| Formula | Case | Functional | Remark | Lower limit of log10 of the uptake rate on TiC(100) over that on HfO2 (250 °C) | Upper limit of log10 of the uptake rate on TiC(100) over that on HfO2 (250 °C) |
|---|---|---|---|---|---|
| bare TiC(100) vs. amorphous HfO$_{2}$ (6.7 OH nm⁻²) | initial uptake of MoO2Cl2 after the inhibitor butanethiol (100 Pa; a full layer wherever it stays), 10 Pa precursor partial pressure | transition-state theory on rev-vdW-DF2//r2SCAN+rVV10 (no better than guessing on published processes) | this method missed its lab check on sticking probabilities; first steps on ideal surfaces, not a film's selectivity; one patch of a glass that a learned potential made; the limits are for a further step that takes 1 s or no time; this approach missed its lab check on selectivity | 1.1 | 4.9 |